Calculated properties

MgLa₂Pt₃Sn₄ (No. 115), neutral antisite Mg on the Sn sublattice (site 3 of 3), 30-atom supercell, elemental reference states by GGA-PBEsol => E_form 1.26 eV
Ca5Se4Te (I4/m), neutral Ca vacancy (next to 4 Se and 2 Te), 30-atom cell, from the pure elements by r²SCAN => E_form 6.65 eV
ZrNb₂Al (No. 123), neutral interstitial Nb, 32-atom supercell, elemental reference states by PET-OMat-S (machine-learned potential) => E_form 2.38 eV
In₅GaP₂As₄ (No. 156), neutral In vacancy (site 5 of 5), 48-atom supercell, elemental reference states by r2SCAN+D3(BJ)-ATM (remark: doubtful: it includes the strain energy of another functional's geometry) => E_form 3.69 eV